Crystal	Symmetry	System	Method	Remark	Substitution energy [eV]
GaAlP2	C2/m	Ge substituting for P (next to 2 Al, 1 Ga and 1 P), 1 in 16	AM05	doubtful: it includes the strain energy of another functional's geometry	1.5